Calculated properties

Q: What does sX-LDA give for Ca2MgNBi (P4/mmm) (remark: doubtful: it includes the strain energy of another functional's geometry)?
A: The energy of mixing from Ca3NBi and Mg3NBi in the Pm-3m structure is -6.654 meV/atom.